Computed values

* InAl$_{2}$NAs$_{2}$ in Cm, (010)-oriented surface, slab thickness = 7.5 Å: GGA-PBEsol valence band maximum below the vacuum level 5.08 eV
* KTlS in P2$_{1}$/m, (100)-oriented surface, slab thickness = 5.6 Å: DFT-LDA valence band maximum below the vacuum level 3.70 eV
* Rb$_{2}$Se$_{5}$ in C2/m, (010)-oriented surface, slab thickness = 12.7 Å: MGGAC valence band maximum below the vacuum level 4.59 eV
* HgGa$_{2}$Se$_{2}$, slab model of the (010) surface, t$_{film}$ ≈ 9 Å, surface ∥ parent {11-20}_hex, S replacing the outermost Se: HSE06 hybrid DFT valence band maximum below the vacuum level 5.29 eV
* Sr4O3F2 in C2/m, (010) surface, 5.4 Å film: GGA-PBEsol valence band maximum below the vacuum level 3.30 eV
* ordered Hf$_{0.6}$Ti$_{0.4}$Se$_{2}$ in C2/m, two-dimensional crystal, 2-layer: r2SCAN+D3(BJ)-ATM valence band maximum below the vacuum level 5.58 eV
* ordered Ga$_{0.5}$Al$_{0.5}$N in Pca2$_{1}$, (100)-oriented surface, slab thickness = 10.9 Å: r2SCAN meta-GGA valence band maximum below the vacuum level 5.84 eV
* Mg$_{3}$SSe$_{2}$ in Cc, (010)-oriented surface, slab thickness = 18.6 Å: HSE06 hybrid DFT valence band maximum below the vacuum level 6.80 eV
* Hf$_{3}$Ti$_{2}$S$_{4}$Se$_{6}$, two-dimensional crystal: r2SCAN meta-GGA valence band maximum below the vacuum level 5.97 eV
* BeO in F-43m, (110) surface, 8.1 Å film: GGA-PBEsol valence band maximum below the vacuum level 7.25 eV
* In$_{3}$Al$_{2}$P$_{4}$Sb in R3m, (11$\bar{2}$0)-oriented surface, slab thickness = 6.2 Å: r2SCAN meta-GGA valence band maximum below the vacuum level 5.33 eV
* FrLuSe$_{2}$ in R$\bar{3}$m, (11$\bar{2}$0)-oriented surface, slab thickness = 4.1 Å: r2SCAN meta-GGA valence band maximum below the vacuum level 5.02 eV
* CsPb$_{2}$F$_{5}$ in I4/mmm, (100)-oriented surface, slab thickness = 4.7 Å: GGA-PBEsol (remark: doubtful: the cells may differ in a second way, such as a distortion that only some of them made, so their differences needn't come from the stated change) valence band maximum below the vacuum level 5.92 eV
* Cs$_{2}$PdTeO$_{6}$ in P$\bar{3}$m1, (11$\bar{2}$0)-oriented surface, slab thickness = 9.6 Å: GGA-PBEsol valence band maximum below the vacuum level 6.00 eV
* InGa$_{4}$P$_{2}$As$_{3}$ in I$\bar{4}$m2, (100)-oriented surface, slab thickness = 4.0 Å: GGA-PBEsol valence band maximum below the vacuum level 5.23 eV
* InMnGaF6 in P312, (11-20) surface, 5.4 Å film: r2SCAN meta-GGA valence band maximum below the vacuum level 5.78 eV
* SnO2, In substituting for Sn in a sheet, 1 in 12: HSE06 hybrid DFT valence band maximum below the vacuum level 9.16 eV
* BiSO$_{3}$F in P2$_{1}$/m, (110)-oriented surface, slab thickness = 7.6 Å: DFT-LDA valence band maximum below the vacuum level 6.59 eV
* ordered Hg$_{0.4}$Zn$_{0.6}$Te in I$\bar{4}$m2, (100)-oriented surface, slab thickness = 4.4 Å: DFT-LDA valence band maximum below the vacuum level 5.18 eV
* In$_{2}$Al$_{3}$P$_{3}$Sb$_{2}$ in R3m, (11$\bar{2}$0)-oriented surface, slab thickness = 6.2 Å: r2SCAN meta-GGA valence band maximum below the vacuum level 5.24 eV
* SnHgS$_{2}$ in P$\bar{3}$m1, (11$\bar{2}$0)-oriented surface, slab thickness = 5.4 Å: rev-vdW-DF2 valence band maximum below the vacuum level 5.63 eV
* ordered Ba$_{0.5}$Ca$_{0.5}$S in P6$_{3}$/mmc, (11$\bar{2}$0)-oriented surface, slab thickness = 10.4 Å: r2SCAN+rVV10+SOC valence band maximum below the vacuum level 4.03 eV
* In5P3Sb2 in C2, (100) surface, 14.5 Å film: r2SCAN meta-GGA valence band maximum below the vacuum level 4.53 eV
* ordered MgS$_{0.2}$Te$_{0.8}$ in I$\bar{4}$m2, (100)-oriented surface, slab thickness = 9.0 Å: HSE06 hybrid DFT (remark: doubtful: the cells may differ in a second way, such as a distortion that only some of them made, so their differences needn't come from the stated change) valence band maximum below the vacuum level 6.27 eV